Calculated properties

Task: estimate the r2SCAN result for the F_O defect in amorphous InGaZnO4 (on O site, pre-defect bond distances to Ga/Zn/In = 1.82/2.01/2.11 Å) (remark: a learned potential made the glass; not checked against measurements; one site in one model; the ion has left its site, so it's more like an interstitial near a neutral vacancy).
Answer: transition level below conduction band (+1/-1) -0.50 eV